Calculated properties

We ran DFT (r2SCAN) on the (122) facet of Mn3Ru13 intermetallic [Amm2] and found that its surface formation energy is 2.62 J/m^2.
When the (101) facet of Zn2NI [Pnma] is calculated with DFT (r2SCAN), the surface formation energy is 0.54 J/m^2.